{"compound": "amorphous In-Ga-Zn oxide (In:Ga:Zn = 2:1:2)", "system": "Ga atom (bonded to 4 O; 3.25 Å from the defect) at an O vacancy (charge +2; the missing O was bonded to 2 In and 1 Ga; nearest metals Ga at 2.0 Å, In at 2.2 Å, In at 2.5 Å, Ga at 3.3 Å and Zn at 3.6 Å)", "method": "r2SCAN", "remark": "not checked against measurements; a learned potential made the glass; includes a lasting rearrangement of the glass; without the cell's charged background, about 0.2 eV higher per unit of positive charge; with the core hole its sign may differ", "initial-state Ga 1s binding energy relative to the average for gallium in the defect-free film [eV]": -0.07, "initial-state gallium 1s core-electron binding energy minus that of the same atom without the defect [eV]": -0.15}
{"compound": "a-InGaZnO (In:Ga:Zn = 10:1:1)", "system": "Ga atom (bonded to 4 O; 3.66 Å from the defect) at interstitial H (charge -1; as a hydroxyl; nearest metals In at 2.5 Å, In at 2.6 Å, In at 2.7 Å, In at 2.7 Å and In at 3.0 Å)", "method": "r2SCAN", "remark": "not checked against measurements; a learned potential made the glass; it may ionize in a larger cell; metals trap two of the electrons, and in HSE06 such forms are almost never as stable as charge +1; includes a lasting rearrangement of the glass; without the cell's charged background, about 0.2 eV higher per unit of positive charge; with the core hole its sign may differ", "initial-state Ga 1s binding energy relative to the average for gallium in the defect-free film [eV]": 0.24, "initial-state gallium 1s core-electron binding energy minus that of the same atom without the defect [eV]": -0.15}
{"compound": "a-InGaZnO (In:Ga:Zn = 3:2:1)", "system": "Ga atom (bonded to 5 O; 3.67 Å from the defect) at an O vacancy (charge 0; the missing O was bonded to 2 In, 1 Ga and 1 Zn; nearest metals Zn at 1.5 Å, Ga at 1.7 Å, In at 2.2 Å, In at 2.7 Å and In at 3.2 Å)", "method": "r2SCAN", "remark": "not checked against measurements; a learned potential made the glass; with the core hole its sign may differ", "initial-state Ga 1s binding energy relative to the average for gallium in the defect-free film [eV]": -0.05, "initial-state gallium 1s core-electron binding energy minus that of the same atom without the defect [eV]": 0.00}
{"compound": "a-GaZnO (Ga:Zn = 5:1)", "system": "Ga atom (with a share of the trapped electrons; neighbours O at 1.86, 1.90 and 1.91 Å; nearest metal Ga at 2.61 Å; 3.68 Å from the defect) at interstitial H (charge -1; as a hydroxyl; nearest metals Ga at 2.4 Å, Ga at 2.6 Å, Zn at 2.7 Å, Ga at 3.0 Å and Ga at 3.2 Å)", "method": "r2SCAN", "remark": "not checked against measurements; a learned potential made the glass; metals trap two of the electrons; includes a lasting rearrangement of the glass; without the cell's charged background, about 0.2 eV higher per unit of positive charge; with the core hole its sign may differ", "initial-state Ga 1s binding energy relative to the average for gallium in the defect-free film [eV]": -0.02, "initial-state gallium 1s core-electron binding energy minus that of the same atom without the defect [eV]": 0.21}
{"compound": "a-InGaZnO (In:Ga:Zn = 3:1:1)", "system": "Ga atom (bonded to 5 O; 2.69 Å from the defect) at interstitial H (charge +1; as a hydroxyl; nearest metals In at 2.6 Å, Ga at 2.7 Å, In at 2.7 Å, In at 2.8 Å and In at 2.8 Å)", "method": "r2SCAN", "remark": "not checked against measurements; a learned potential made the glass; without the cell's charged background, about 0.2 eV higher per unit of positive charge; with the core hole its sign may differ", "initial-state Ga 1s binding energy relative to the average for gallium in the defect-free film [eV]": 0.22, "initial-state gallium 1s core-electron binding energy minus that of the same atom without the defect [eV]": 0.06}
{"compound": "a-GaZnO (Ga:Zn = 1:1)", "system": "Ga atom (bonded to 4 O; to 5 O without the defect; 2.63 Å from the defect) at an O vacancy (charge +2; the missing O was bonded to 2 Ga and 1 Zn; nearest metals Zn at 1.6 Å, Ga at 2.2 Å, Ga at 2.6 Å, Zn at 3.2 Å and Ga at 3.3 Å)", "method": "r2SCAN", "remark": "not checked against measurements; a learned potential made the glass; includes a lasting rearrangement of the glass; without the cell's charged background, about 0.2 eV higher per unit of positive charge; with the core hole its sign may differ", "initial-state Ga 1s binding energy relative to the average for gallium in the defect-free film [eV]": 0.28, "initial-state gallium 1s core-electron binding energy minus that of the same atom without the defect [eV]": 0.48}
{"compound": "a-InGaZnO (In:Ga:Zn = 1:3:2)", "system": "Ga atom (with a share of the trapped electrons; neighbours O at 1.84, 1.95 and 2.05 Å; nearest metal Zn at 2.45 Å; 1.38 Å from the defect) at an O vacancy (charge 0; the missing O was bonded to 1 Ga and 3 Zn; nearest metals Zn at 1.2 Å, Ga at 1.4 Å, Zn at 3.0 Å, Zn at 3.2 Å and Ga at 3.2 Å)", "method": "r2SCAN", "remark": "not checked against measurements; a learned potential made the glass; includes a lasting rearrangement of the glass; with the core hole its sign may differ", "initial-state Ga 1s binding energy relative to the average for gallium in the defect-free film [eV]": -0.23, "initial-state gallium 1s core-electron binding energy minus that of the same atom without the defect [eV]": -0.01}
{"compound": "amorphous In-Ga oxide (In:Ga = 1:5)", "system": "Ga atom (bonded to 4 O; to 5 O without the defect; 2.19 Å from the defect) at an O vacancy with one H 4.1 Å away (charge +1; as H on metal; the missing O was bonded to 3 Ga; the metals nearest to the vacant site are Ga at 2.2 Å, Ga at 2.6 Å, Ga at 2.9 Å, Ga at 3.1 Å and Ga at 3.1 Å)", "method": "r2SCAN", "remark": "not checked against measurements; a learned potential made the glass; without the cell's charged background, about 0.2 eV higher per unit of positive charge; with the core hole its sign may differ", "initial-state Ga 1s binding energy relative to the average for gallium in the defect-free film [eV]": 0.76, "initial-state gallium 1s core-electron binding energy minus that of the same atom without the defect [eV]": 0.34}
{"compound": "a-InGaZnO (In:Ga:Zn = 1:4:1)", "system": "Ga atom (bonded to 4 O; 4.00 Å from the defect) at interstitial H (charge -1; as H on metal; nearest metals In at 1.9 Å, In at 2.1 Å, Ga at 2.8 Å, In at 3.0 Å and Ga at 3.0 Å)", "method": "r2SCAN", "remark": "not checked against measurements; a learned potential made the glass; usually not the lowest form at this charge; without the cell's charged background, about 0.2 eV higher per unit of positive charge; with the core hole its sign may differ", "initial-state Ga 1s binding energy relative to the average for gallium in the defect-free film [eV]": -0.20, "initial-state gallium 1s core-electron binding energy minus that of the same atom without the defect [eV]": -0.29}
{"compound": "amorphous In-Ga oxide (In:Ga = 1:2)", "system": "Ga atom (bonded to 5 O; 3.96 Å from the defect) at interstitial H (charge -1; as a hydroxyl; nearest metals Ga at 2.5 Å, In at 2.7 Å, Ga at 2.8 Å, Ga at 3.0 Å and In at 3.1 Å)", "method": "r2SCAN", "remark": "not checked against measurements; a learned potential made the glass; metals trap two of the electrons, and in HSE06 such forms are almost never as stable as charge +1; without the cell's charged background, about 0.2 eV higher per unit of positive charge; with the core hole its sign may differ", "initial-state Ga 1s binding energy relative to the average for gallium in the defect-free film [eV]": -0.20, "initial-state gallium 1s core-electron binding energy minus that of the same atom without the defect [eV]": 0.01}
{"compound": "non-crystalline Ga2O3", "system": "Ga atom (bonded to 4 O; to 5 O without the defect; 2.43 Å from the defect) at an O vacancy holding one H (charge +1; as H on metal; the missing O was bonded to 3 Ga; nearest metals Ga at 1.9 Å, Ga at 2.0 Å, Ga at 2.4 Å, Ga at 2.8 Å and Ga at 3.6 Å)", "method": "r2SCAN", "remark": "not checked against measurements; a learned potential made the glass; without the cell's charged background, about 0.2 eV higher per unit of positive charge; with the core hole its sign may differ", "initial-state Ga 1s binding energy relative to the average for gallium in the defect-free film [eV]": 0.72, "initial-state gallium 1s core-electron binding energy minus that of the same atom without the defect [eV]": 0.45}
{"compound": "amorphous In-Ga-Zn oxide (In:Ga:Zn = 1:1:2)", "system": "Ga atom (bonded to 4 O; 2.90 Å from the defect) at an O vacancy with one H 3.7 Å away (charge -1; as H on metal; the missing O was bonded to 2 Ga and 1 Zn; the metals nearest to the vacant site are Zn at 1.4 Å, In at 1.9 Å, Zn at 2.3 Å, Ga at 3.0 Å and Zn at 3.3 Å)", "method": "r2SCAN", "remark": "not checked against measurements; a learned potential made the glass; metals trap two of the electrons, and in HSE06 such forms are almost never as stable as charge +1; without the cell's charged background, about 0.2 eV higher per unit of positive charge; with the core hole its sign may differ", "initial-state Ga 1s binding energy relative to the average for gallium in the defect-free film [eV]": 0.16, "initial-state gallium 1s core-electron binding energy minus that of the same atom without the defect [eV]": -0.04}
{"compound": "a-GaZnO (Ga:Zn = 2:1)", "system": "Ga atom (bonded to 4 O; 3.54 Å from the defect) at an O vacancy with one H 2.0 Å away (charge -1; as H on metal; the missing O was bonded to 2 Ga and 2 Zn; the metals nearest to the vacant site are Ga at 1.5 Å, Zn at 1.6 Å, Ga at 2.0 Å, Zn at 2.7 Å and Zn at 2.8 Å)", "method": "r2SCAN", "remark": "not checked against measurements; a learned potential made the glass; metals trap two of the electrons; without the cell's charged background, about 0.2 eV higher per unit of positive charge; with the core hole its sign may differ", "initial-state Ga 1s binding energy relative to the average for gallium in the defect-free film [eV]": -0.17, "initial-state gallium 1s core-electron binding energy minus that of the same atom without the defect [eV]": 0.20}
{"compound": "a-GaZnO (Ga:Zn = 1:2)", "system": "Ga atom (bonded to 4 O; 2.64 Å from the defect) at interstitial H (charge +1; as a hydroxyl; nearest metals Zn at 2.4 Å, Zn at 2.5 Å, Ga at 2.6 Å, Zn at 2.7 Å and Ga at 3.4 Å)", "method": "r2SCAN", "remark": "not checked against measurements; a learned potential made the glass; includes a lasting rearrangement of the glass; without the cell's charged background, about 0.2 eV higher per unit of positive charge; with the core hole its sign may differ", "initial-state Ga 1s binding energy relative to the average for gallium in the defect-free film [eV]": 0.12, "initial-state gallium 1s core-electron binding energy minus that of the same atom without the defect [eV]": 0.12}
{"compound": "a-InGaO (In:Ga = 1:1)", "system": "Ga atom (bonded to 4 O; 3.78 Å from the defect) at interstitial H (charge -1; as H on metal; nearest metals In at 1.7 Å, Ga at 2.7 Å, In at 2.8 Å, Ga at 2.8 Å and Ga at 3.4 Å)", "method": "r2SCAN", "remark": "not checked against measurements; a learned potential made the glass; usually not the lowest form at this charge; without the cell's charged background, about 0.2 eV higher per unit of positive charge; with the core hole its sign may differ", "initial-state Ga 1s binding energy relative to the average for gallium in the defect-free film [eV]": -0.06, "initial-state gallium 1s core-electron binding energy minus that of the same atom without the defect [eV]": 0.05}
{"compound": "a-InGaZnO (In:Ga:Zn = 2:3:1)", "system": "Ga atom (bonded to 4 O; 2.71 Å from the defect) at interstitial H (charge -1; as a hydroxyl; nearest metals Ga at 2.3 Å, Ga at 2.3 Å, Ga at 2.7 Å, In at 2.8 Å and In at 2.9 Å)", "method": "r2SCAN", "remark": "not checked against measurements; a learned potential made the glass; metals trap two of the electrons, and in HSE06 such forms are almost never as stable as charge +1; without the cell's charged background, about 0.2 eV higher per unit of positive charge; with the core hole its sign may differ", "initial-state Ga 1s binding energy relative to the average for gallium in the defect-free film [eV]": 0.27, "initial-state gallium 1s core-electron binding energy minus that of the same atom without the defect [eV]": -0.04}
{"compound": "a-InGaZnO (In:Ga:Zn = 5:1:3)", "system": "Ga atom (bonded to 4 O; 2.92 Å from the defect) at interstitial H (charge -1; as H on metal; nearest metals Zn at 1.7 Å, In at 1.9 Å, Zn at 2.5 Å, Ga at 2.9 Å and In at 3.2 Å)", "method": "r2SCAN", "remark": "not checked against measurements; a learned potential made the glass; usually not the lowest form at this charge; without the cell's charged background, about 0.2 eV higher per unit of positive charge; with the core hole its sign may differ", "initial-state Ga 1s binding energy relative to the average for gallium in the defect-free film [eV]": 0.37, "initial-state gallium 1s core-electron binding energy minus that of the same atom without the defect [eV]": -0.11}
{"compound": "a-InGaZnO (In:Ga:Zn = 2:1:1)", "system": "Ga atom (with a share of the trapped electrons; neighbours O at 1.93, 1.93, 2.00 and 2.27 Å; nearest metal Ga at 2.56 Å; 1.59 Å from the defect) at an O vacancy (charge 0; the missing O was bonded to 1 In, 2 Ga and 1 Zn; nearest metals Ga at 1.6 Å, Ga at 1.6 Å, In at 2.2 Å, Zn at 2.4 Å and In at 3.7 Å)", "method": "r2SCAN", "remark": "not checked against measurements; a learned potential made the glass; with the core hole its sign may differ", "initial-state Ga 1s binding energy relative to the average for gallium in the defect-free film [eV]": 0.66, "initial-state gallium 1s core-electron binding energy minus that of the same atom without the defect [eV]": 0.34}
{"compound": "InGaZnO4 in a low-density amorphous state at 5.24 g/cm³", "system": "Ga atom (bonded to 5 O; 3.66 Å from the defect) at an O vacancy holding one H (charge -1; as H on metal; the missing O was bonded to 2 In and 1 Zn; nearest metals In at 1.5 Å, In at 1.8 Å, Zn at 2.1 Å, Ga at 3.3 Å and Zn at 3.5 Å)", "method": "r2SCAN", "remark": "not checked against measurements; a learned potential made the glass; it may ionize in a larger cell; metals trap two of the electrons, and in HSE06 such forms are almost never as stable as charge +1; without the cell's charged background, about 0.2 eV higher per unit of positive charge; with the core hole its sign may differ", "initial-state Ga 1s binding energy relative to the average for gallium in the defect-free film [eV]": -0.49, "initial-state gallium 1s core-electron binding energy minus that of the same atom without the defect [eV]": 0.08}
{"compound": "a-GaZnO (Ga:Zn = 1:5)", "system": "Ga atom (bonded to 4 O; 2.98 Å from the defect) (the higher in shift of 2 such) at interstitial H (charge -1; as H on metal; nearest metals Zn at 1.6 Å, Zn at 1.7 Å, Zn at 2.7 Å, Zn at 2.9 Å and Zn at 3.0 Å)", "method": "r2SCAN", "remark": "not checked against measurements; a learned potential made the glass; usually not the lowest form at this charge; includes a lasting rearrangement of the glass; without the cell's charged background, about 0.2 eV higher per unit of positive charge; with the core hole its sign may differ", "initial-state Ga 1s binding energy relative to the average for gallium in the defect-free film [eV]": 0.28, "initial-state gallium 1s core-electron binding energy minus that of the same atom without the defect [eV]": 0.09}
{"compound": "a-InGaO (In:Ga = 2:1)", "system": "Ga atom (bonded to 4 O; to 5 O without the defect; 2.92 Å from the defect) at interstitial H (charge +1; as a hydroxyl; nearest metals In at 2.5 Å, In at 2.6 Å, In at 2.8 Å, Ga at 2.9 Å and In at 3.0 Å)", "method": "r2SCAN", "remark": "not checked against measurements; a learned potential made the glass; includes a lasting rearrangement of the glass; without the cell's charged background, about 0.2 eV higher per unit of positive charge; with the core hole its sign may differ", "initial-state Ga 1s binding energy relative to the average for gallium in the defect-free film [eV]": 0.12, "initial-state gallium 1s core-electron binding energy minus that of the same atom without the defect [eV]": 0.03}